{"formula": "orthorhombic silver magnesium oxide AgMgO2", "sg": "No. 65", "xc": "DFT (r2SCAN)", "shear modulus [GPa]": 51.4, "elastic modulus (E) [GPa]": 137, "Poisson's ratio": 0.33, "ρ_calc [g/cm3]": 5.77, "incompressibility K [GPa]": 133, "universal elastic anisotropy (A_U)": 3.4}
{"formula": "Sr2Bi2Se5", "sg": "P-3m1", "xc": "r2SCAN+rVV10 shifted to the HSE06 gap", "zero-frequency electronic refractive index": 3.06, "optical permittivity ε_opt": 9.36, "n at 589 nm": 3.74, "zero-frequency electronic birefringence Δn(0)": 0.209, "birefringence at 589 nm": 0.518, "direct absorption edge (α = 1 μm⁻¹) [eV]": 1.85}
{"formula": "tetragonal Bi2 Ce1 Cu2 La1 Sb2", "sg": "No. 99", "xc": "r2SCAN+rVV10", "formation energy from the elements [eV per atom]": -0.74}
{"formula": "hexagonal Ca1 Fe1 O1 S1", "sg": "No. 186", "xc": "DFT (r2SCAN)", "number of 3d electrons per iron atom in filled states": 6.4, "occupied Fe 3d band center relative to the valence band maximum [eV]": -3.19, "number of 2p electrons per oxygen atom in filled states": 5.3, "occupied O 2p band center relative to the valence band maximum [eV]": -4.19, "number of 3p electrons per sulfur atom in filled states": 5.1, "occupied S 3p band center relative to the valence band maximum [eV]": -4.29}
{"formula": "monoclinic strontium cadmium chloride Sr2CdCl6", "sg": "No. 14", "xc": "r2SCAN+rVV10", "number of 4d electrons per cadmium atom in filled states": 10, "occupied Cd 4d band center relative to the valence band maximum [eV]": -6.47, "number of 3p electrons per chlorine atom in filled states": 5.7, "occupied Cl 3p band center relative to the valence band maximum [eV]": -1.36}
{"formula": "Zr3Fe2", "sg": "P4/mmm", "xc": "DFT (r2SCAN)", "shear modulus [GPa]": 42.4, "elastic modulus (E) [GPa]": 113, "Poisson's ratio": 0.33, "ρ_calc [g/cm3]": 7.26, "incompressibility K [GPa]": 109, "universal elastic anisotropy (A_U)": 0.78}
{"formula": "orthorhombic Y2Ir2ZnAl intermetallic", "sg": "No. 72", "xc": "DFT (r2SCAN)", "single-crystal elastic constant C11 [GPa]": 154, "single-crystal elastic constant C12 [GPa]": 103, "single-crystal elastic constant C13 [GPa]": 95.2, "single-crystal elastic constant C22 [GPa]": 162, "single-crystal elastic constant C23 [GPa]": 103, "single-crystal elastic constant C33 [GPa]": 153}
{"formula": "monoclinic C10H12F6O6", "sg": "No. 14", "xc": "r2SCAN+rVV10", "electron effective mass [m0]": 5.30}